According to rev-vdW-DF2, (CH₃)₃CNH₂ coadsorbed with EtCp on Ru(0001) (EtCp preadsorbed at 1.9 nm⁻²) (supercell area of 1.59 nm²) has a q_Bader(ads) of 0.06 e, a work function shift upon adsorption of -0.39 eV and a maximum harmonic vibrational wavenumber of the adsorbate of 3321 cm-1.
At the r²SCAN+rVV10 level, HCOOH adsorbed on bare monoclinic HfO2(-111) (coverage 0.76 per nm², intact) (remark: at best metastable, as a reacted form is lower in r2SCAN+rVV10) shows a total Bader charge summed over the adsorbate atoms, net of nuclear charge of -0.14 e and a vacuum level shift ΔE_vac due to adsorption of -0.23 eV.
According to rev-vdW-DF2, atomic C adsorbed on Si-terminated ZrSi2(021) (axes c < a < b) has a q_Bader(ads) of -2.25 e, a ΔΦ (after minus before adsorption) at one adsorbate per 0.92 nm² of -0.11 eV and a maximum harmonic vibrational wavenumber of the adsorbate of 848 cm-1.
At the rev-vdW-DF2 level, SiCl2I adsorbed on Si-terminated MnP-type RhSi(011) (axes b < a < c) shows a q_Bader(ads) of -0.05 e, a ΔΦ (after minus before adsorption) at one adsorbate per 1.58 nm² of 0.10 eV and a maximum harmonic vibrational wavenumber of the adsorbate of 478 cm-1.